Q: What does r²SCAN give for a neutral In vacancy (VIn) (9-fold site) in Sn₄Ga₂In₅ (C2/m) (33-atom host supercell)?
A: The mean outward shift of the defect site's first shell of neighbours is -0.305 Å and the largest shift of a host atom is 1.488 Å.

Task: estimate the r²SCAN result for a neutral In vacancy (VIn) (site 2 of 8) in In₈P₅Sb₃ (Cm) (32-atom host supercell).
Answer: mean outward shift of the defect site's first shell of neighbours -0.378 Å and largest shift of a host atom 0.503 Å

Task: estimate the r²SCAN result for a neutral Ir antisite on the Ni site (IrNi) in Ni₂IrHf₅ (Fmmm) (32-atom host supercell).
Answer: mean outward shift of the defect site's first shell of neighbours 0.036 Å and largest shift of a host atom 0.089 Å

Task: estimate the r²SCAN+D3(BJ) result for a neutral W vacancy (VW) (site 1 of 3) in W₃NbS₇Se (P3m1) (36-atom host supercell).
Answer: mean outward shift of the defect site's first shell of neighbours 0.009 Å and largest shift of a host atom 0.127 Å